Calculated properties

hydroxyl-covered monoclinic HfO2(001) with a bridging OH density of 7.6 × 10¹⁴ cm⁻², F atom (in C4HF6; bonded to C; F-C 1.36 Å; one of 3 alike) of reacted hexafluorobutadiene (turned into C4HF6 (with H from the slab, on Hf and O)), coverage 0.95 × 10¹⁴ cm⁻² by r2SCAN ΔSCF on r2SCAN+rVV10 geometries (remark: its lab check passed, but had no case like this; other products may be lower) => F 1s core ionization energy (relative to the vacuum level of the surface with no adsorbate, calibrated using one experimental peak) 692.72 eV